First-principles data

[r2SCAN+D3(BJ)-ATM] In6P5As(100) surface (space group C2), 6.3 Å thick layer: E_vac − E_CBM = 4.49 eV